Calculated properties

Within RPBE, Bi at the Σ9 (221)[1-10] symmetric tilt grain boundary in fcc Al (one solute atom per 0.96 nm²) (remark: the same calculation in r2SCAN missed its lab check) is found to have a segregation energy from a substitutional site in bulk Al (negative if bound) (most stable site) of -0.72 eV.